Computed values

cubic STO (space group Pm3̄m), Fe at the Sr position; HSE (remark: this method missed its lab check on levels); ZPL energy for hole capture by the 0 charge state: 2.05 eV; relaxation energy for hole capture in charge state 0: 1.07 eV; mean phonon energy ħω for hole capture at q = 0: 62 meV; S (Huang–Rhys, lower bound) for h⁺ capture at q = 0: 17.3; classical activation energy for non-radiative capture of a hole by the defect with charge 0: 0.22 eV; photoluminescence peak energy for radiative recombination of a valence-band hole with the defect in charge state 0: 0.98 eV
alpha-germanium monoselenide, O at the Se position; HSE; minimum O–Ge interatomic distance in charge state 0: 1.96 Å; displacement of O from the lattice site in charge state 0: 0.63 Å; minimum O–Ge interatomic distance in charge state -2: 1.81 Å; displacement of O from the lattice site in charge state -2: 0.89 Å
ZnInGaO₄ (indium gallium zinc oxide) (space group R3m), Au at the Zn position, chemical potentials referenced to the elemental phases; HSE (remark: not checked against measurements); formation energy for E_F in the middle of the band gap: 4.75 eV; energetically most favorable charge state, Fermi level halfway between VBM and CBM: 1 e; formation energy at the VBM for charge state +2: 2.85 eV; formation energy at the VBM for charge state +1: 3.23 eV; formation energy at the VBM for charge state 0: 5.22 eV; formation energy at the VBM for charge state -1: 7.63 eV
Bi single atom on free-standing 1H-phase MoS₂ monolayer with one Re dopant occupying one Mo site, at the site where it adsorbs; r²SCAN+rVV10 (remark: the spin state depends on the k-mesh); local magnetic moment on the Bi atom from Hirshfeld partitioning: 2.54 μ_B; total spin moment M_tot: 2 μ_B
cubic indium(III) oxide, Se at the O position, charge 0, atom: O with 4 In at 2.14 to 2.28 Å, 2.8 Å from the defect; r²SCAN ΔSCF (remark: such values missed their lab check); O 1s core-electron binding energy shift (ΔCEBE) relative to the pristine lattice: -0.32 eV; O 1s initial-state CLS vs. defect-free bulk: -0.22 eV; core-hole screening component of the oxygen 1s XPS chemical shift vs. the defect-free crystal: -0.10 eV
gas-phase reaction SnMe3(OMe) → SnHMe3 + HCHO; transition-state theory on PBE0-D3(BJ) (remark: not checked against measurements); decadic logarithm of k∞ in s⁻¹ at a temperature of 200 °C: -10.3; decadic logarithm of k∞ in s⁻¹ at a temperature of 300 °C: -6.2; decadic logarithm of k∞ in s⁻¹ at a temperature of 400 °C: -3.4
hydroxylated m-ZrO₂(1̄11), bridging OH coverage 4.5 nm⁻², reaction O-H* + MoOF4 → O-MoOF3* + HF, at a gas pressure of 10 Pa, in a 1.33 nm² simulation cell; transition-state theory on optB88-vdW//r²SCAN+rVV10 (remark: r2SCAN+rVV10 missed its lab check on sticking probabilities; a lower path may exist); base-10 logarithm of the reverse rate coefficient in s⁻¹ at 250 °C: 3.9; decadic logarithm of the reaction probability per incident molecule at 250 °C: 0.0
a free-standing (010) film of 6 cation layers cut from polar orthorhombic (Pca21) HfO2, polar axis c, with 1 HF taken up on each face per 26 Å² cell; HSE06 on r²SCAN+rVV10 geometries (remark: not checked against measurements; sensitive to the arrangement of H; the k-mesh can miss a band edge); bulk-referenced electron affinity (average of the two surfaces): 2.92 eV